Simulation summary

| compound | space group | case | method | remark | result |
|---|---|---|---|---|---|
| cubic PdTaF₆ | Fm3̄m | at a pressure of 4 GPa | DFT (r2SCAN) | doubtful: the average over energy may be far from the value at the Fermi level itself, and can even change the other way | DOS within ~0.2 eV of E_F 0.980 states/eV per atom |
| tetragonal Cu₅Zn₄In | P4/mmm | +0.8% uniaxial deformation along [110] | DFT (r2SCAN) | - | DOS within ~0.2 eV of E_F 0.223 states/eV per atom; E(ε) − E(0) 0.351 meV per atom; uniaxial tensile stress (negative in compression) 0.880 GPa |